Computed values

Calculations on In6IrO12 in R-3 with hybrid DFT (HSE06) yield a calculated smallest direct band-gap energy Eg,dir of 1.91 eV.
Calculations on Sc5Ru in C2/m with DFT (r2SCAN) yield an elastic shear modulus of 38 GPa and a Young's modulus E of 97 GPa.
Calculations on Gd8Al7SiO24 in P-1 with DFT (r2SCAN) yield a cell volume per atom of 10.3 Å³/atom.
With RPBE, we obtain for a Re3Co(0001) slab in P63/mmc an energy of oxygen adsorption with the revised Perdew–Burke–Ernzerhof (RPBE) functional of -1.06 eV, an E_ads of CO (RPBE) of -1.69 eV and an E_ads(O) − E_ads(CO) (RPBE) of 0.62 eV.
Calculations on La5Ir2O12 in C2/m with hybrid DFT (HSE06) yield a calculated energy band gap of 0.80 eV.
With the study of adsorption in HSE06+D4 (starting from r²SCAN's structures), we obtain for an A-type gadolinium oxide(0001) slab a H2O adsorption energy (HSE06+D4) of -0.65 eV, a NH3 adsorption energy (HSE06+D4) of -0.73 eV and a HSE06+D4 adsorption energy difference (H2O minus NH3) of 0.08 eV.
With r²SCAN+rVV10, we obtain for a HfAsS(0 1 0) slab in Immm a γ_surf of 0.98 J/m2.
Calculations on orthorhombic dysprosium orthoferrite with r²SCAN+U yield a crystal density of 7.87 g/cc and a formation energy ΔEcp relative to the most competing phases of -19 meV atom⁻¹. When DyFeO3 (Pnma) is measured, the density is 7.816 g/cm³ (single crystal, X-ray density, X-ray diffraction).